First-principles data

unsupported (100) nanosheet comprising 6 cationic layers of orthorhombic Pca21-HfO2, polar axis c, with 1 × (3 O replaced by 2 N) on each face per 25 Å² cell by one-shot HSE06 on r²SCAN+rVV10 orbitals and geometries (remark: not checked against measurements; the k-mesh can miss a band edge) -> electron affinity (from the bulk band edge, mean of both faces) 2.76 eV
unsupported (101) nanosheet comprising 8 cationic layers of orthorhombic Pca21-Hf0.5Zr0.5O2, polar axis c, Hf and Zr in alternate planes, with 3 H2O taken up on each face and 1 × (H⁺ taken off on the positive face and H⁺ added on the negative face) per 37 Å² cell by r²SCAN+rVV10 (remark: not checked against measurements; sensitive to the arrangement of H; the k-mesh can miss a band edge) -> electron affinity (polarization's negative face) 1.07 eV
unsupported (100) thin film of fluorite-structured CeO2 (Fm-3m) with 6 cation layers, with 1 × (3 O replaced by 2 N) on each face per 29 Å² cell by HSE06 on r²SCAN+rVV10 geometries (remark: not checked against measurements; the k-mesh can miss a band edge) -> electron affinity (from the bulk band edge, mean of both faces) 2.70 eV
a free-standing (011) film of 10 cation layers cut from polar orthorhombic (Pca21) ZrO2, polar axis c, bare by r²SCAN+rVV10 (remark: not checked against measurements; it may have no barrier to the lower form; only metastable; the k-mesh can miss a band edge) -> electron affinity (from the bulk band edge, polarization's positive face) 1.05 eV, electron affinity (from the bulk band edge, polarization's negative face) 2.99 eV